DFT results

When Ga₃BiSeTe₅ (Cm) is calculated with r2SCAN+rVV10, the ρ is 6.094 g/cm^3, the ⟨d_NN⟩ is 2.630 Å, the unit-cell edge length a is 21.76 Å, the cell parameter along the b axis is 4.122 Å, the lattice constant c is 6.898 Å and the angle β between the conventional lattice vectors a and c is 90.16 degrees.
When CsRbMg₂Cl₆ (Fm3̄m) is calculated with r2SCAN+D3(BJ)-ATM, the ΔH_f is -2.31 eV per atom.